First-principles data

With DFT-LDA, we obtain for AgIn$_{2}$Sn$_{2}$(110) surface (I4mm) (11.5-Å-thick slab) a DOS within ~0.2 eV of E$_{F}$ of 0.444 states/eV per atom.

With r²SCAN+SOC, we obtain for the (001) surface of CaLa2Zn (Immm) (6.1 Å film) (remark: doubtful) a DOS within ~0.2 eV of E$_{F}$ of 1.552 states/eV per atom.

With DFT (PBEsol), we obtain for Y$_{3}$Si(010) surface (Pnma) (9.0-Å-thick slab) a DOS within ~0.2 eV of E$_{F}$ of 1.226 states/eV per atom.

With vdW-DF3-opt2, we obtain for the (10-10) surface of Sc4PtCu2Ga (R-3m) (6.6 Å film) a DOS within ~0.2 eV of E$_{F}$ of 0.768 states/eV per atom.